Computed values

formula; symmetry; case; theory; remark; net moment [μB/atom]
CdCl2-type cobaltous chloride; -; freestanding sheet, 3-layer-thick film; WC; -; 1.00
elemental iron; -; slab model of the (110) surface, ca. 8 Å thick; PBE; -; 2.48
CoPdNi intermetallic; I4mm; (110) surface plane, 9.2-Å-thick slab; PBEsol; -; 0.97
tin(IV) oxide; -; slab model of the (001) surface, approximately 8 Å thick, with V on the outermost Sn sites; HSE06; -; 0.13
Fe12SnPbBi2 intermetallic; P-6m2; -; r²SCAN; -; 1.98
lithium iron arsenide; P4/nmm; -; revPBE; -; 0.12
cobalt digermanide; P-3m1; (10-10) surface plane, 5.3-Å-thick slab; PBE; doubtful; 0.23
manganese titanium iodide (MnTiI6); R3; freestanding sheet, number of layers: 1; LDA; -; 0.62